r²SCAN gives hydrophilite (CaCl2) an energy difference (rutile type minus reference structure) of 1 meV atom⁻¹.